Task: estimate the GLLB-SC result for GeSiO4 (Cmmm) (-1.6% uniaxial strain along [100]).
Answer: electron effective mass m* 0.39 m0

Task: estimate the LDA result for Ge3Si3N8 (Pm) (+1.5% biaxial strain in the (001) plane).
Answer: electron effective mass m* 0.42 m0

Q: What does vdW-DF2 give for K$_2$CdF$_2$Cl$_2$ (I4/mmm)?
A: The electron effective mass m* is 0.50 m0.

Q: What does rVV10 give for AlGa$_2$N$_3$ (Fmm2) (remark: doubtful: it relaxed to a cell whose proportions differ from the given one's by over 8%)?
A: The electron effective mass m* is 0.20 m0.